{"compound": "Ba₂ZnScSe₅", "space_group": "Cmc2₁", "method": "r²SCAN+rVV10", "zinc electric field gradient (Vzz) [×10²¹ V/m²]": 3.21, "asymmetry parameter of the electric field gradient at Zn": 0.20, "magnitude of the Zn quadrupole coupling constant [MHz]": 9.46, "highest Zn NQR frequency [MHz]": 2.82, "scandium electric field gradient (Vzz) [×10²¹ V/m²]": 1.43, "asymmetry parameter of the electric field gradient at Sc": 0.88}